Computed values

fluorine-terminated m-HfO₂(001) with a bridging F density of 7.6 nm⁻², C atom (bonded to H, 2 C and Hf; one of 5 alike) of intact adsorbed HfCp(NMe2)3, coverage 0.95 per nm² / HSE06 ΔSCF on r2SCAN+rVV10 geometries (remark: its lab check passed, but had no case like this; one of several forms of this termination; the surface is metastable, as it has a lower form) / C 1s core ionization energy (relative to the vacuum level of the surface with no adsorbate, calibrated using one experimental peak): 290.19 eV
α-cristobalite SiO2(101) with 4.9 single silanols per nm², C atom (in C7H17HfN2O2; bonded to 3 H and C; one of 2 alike) of the adsorbed product of the step O-Hf(NEtMe)3* + HCOOH → O-Hf(NEtMe)2(O2CH)* + HNEtMe (earlier: Hf(NEtMe)4 binds at O-H and loses NEtMe as HNEtMe), coverage 0.61 per nm² / PBEsol ΔSCF on r2SCAN+rVV10 geometries (remark: its lab check passed, but had no case like this; the product may have lower forms) / C 1s core ionization energy (relative to the vacuum level of the surface with no adsorbate, calibrated using one experimental peak): 289.83 eV